First-principles data

the Ru(tmm)(CO)<sub>3</sub>/CH<sub>3</sub>CH<sub>2</sub>OH thermal ALD process for Ru on Ru(0001) (doses: 10 Pa for 2 s then 100 Pa for 10 s, with 5 s purges, tmm: trimethylenemethane) was studied in a mean-field microkinetic model on optB88-vdW//rev-vdW-DF2 (worse than guessing on published processes) (remark: this model missed its lab check; the model has no sink for the precursor's carbon, so any that stays limits growth; no growth of Ru, with solid C favoured; that may be false, as this functional puts deposition too far uphill), where its net Ru GPC at 100 °C equals 0.00 atoms/nm² and its net Ru GPC at 300 °C equals 0.14 atoms/nm².